Calculations on the decomposition of surface-bound AlF3 to surface-bound AlF2 and fluorine adatom on Mo(321) with RPBE//rev-vdW-DF2 (remark: this method puts whole depositions too far uphill) yield a ΔE of reaction with adsorbates at infinite separation of -0.23 eV.